Crystal	Space group	Case	Theory	Remark	Result
3C-SiC	F-43m, no. 216	In_{Si}, in the q = -1 charge state	PBEsol	from a small supercell, whose images affect the defect strongly	In–C interatomic distance (4 closest C neighbours) 2.11 Å; In–C bond-stretching stiffness for each of the 4 C atoms closest to In 10.5 eV/Å²
amorphous phase of In-Ga-Zn-O with 3:1:1 cation stoichiometry	-	O atom (bonded to 3 In; 2.75 Å from the defect) at interstitial H (charge -1; as H on metal; nearest metals In at 1.8 Å, In at 2.2 Å, Ga at 2.6 Å, In at 2.8 Å and In at 3.4 Å)	r²SCAN	such values missed their lab check; a learned potential made the glass; usually not the lowest form at this charge; includes a lasting rearrangement of the glass	C_Q(¹⁷O) -2.36 MHz; quadrupolar asymmetry 0.81
W	Im-3m, no. 229	diffusion of interstitial H, highest saddle point along the three-dimensional migration path, H with 3 W in its first coordination shell	r²SCAN	-	net Bader charge of hydrogen -0.55 e; V_Bader(H) 3.3 Å^3
amorphous phase of In-Ga-Zn-O with 2:1:1 cation stoichiometry	-	O atom (bonded to 2 In, 1 Ga and 1 Zn; 2.97 Å from the defect) at an O vacancy holding one H (charge -1; as H on metal; the missing O was bonded to 3 In and 1 Zn; nearest metals Ga at 1.6 Å, In at 1.7 Å, In at 2.4 Å, Zn at 3.0 Å and In at 3.6 Å)	r²SCAN	not checked against measurements; a learned potential made the glass; metals trap two of the electrons, and in HSE06 such forms are almost never as stable as charge +1; without the cell's charged background, about 0.2 eV higher per unit of positive charge; with the core hole its sign may differ	ΔE_B(O 1s, initial state) with respect to the pristine-film O average 0.28 eV; change in the atom's initial-state O 1s binding energy on introducing the defect -0.11 eV
Cu(111) (clean surface)	-	Si atom (in ClSi; bonded to Cl, and to 3 Cu of the surface) of reacted SiCl2 (split into ClSi (on Cu) and Cl (on Cu)), 1.14 nm⁻² coverage	r2SCAN+rVV10	other products may be lower	bond length d(Si-Cl) 2.04 Å; minimum Si–Cu bond distance to the substrate 2.23 Å; longest Si–Cu bond length to the surface 2.25 Å; z − z(top heavy atom of the adsorbate-free surface) 1.6 Å
Ga0.75Sc0.25N:Y (12.5 cat%), layered hexagonal structure with the layers fixed flat	-	σ = 0, single SQS configuration, Ga30Sc12Y6N48	r2SCAN+rVV10	-	mean q_B(Ga) 1.65 e; mean q_B(Y) 1.98 e; mean q_B(Sc) 1.90 e; mean q_B(N) -1.75 e
cubic diamond (C)	-	B_{i}, 1×10²⁰ cm⁻³ of defects in the -1 charge state, neglecting phonon-carrier scattering	PBEsol (partly with r2SCAN force constants) + T-matrix and Boltzmann transport	the same calculation in r2SCAN missed its lab check on dopants that give free carriers; from a small supercell, whose images affect the defect strongly	lattice thermal conductivity at 300 K with defect scattering from force-constant changes only (defect mass neglected) 796 W m⁻¹ K⁻¹
ferroelectric LiNbO3	R3c, no. 161	As_{Li}, each chemical potential set to the energy per atom of the pure element	r2SCAN with HSE06 band edges	not checked against measurements	midgap formation energy 1.59 eV; defect charge state q (E_F at midgap) 4 e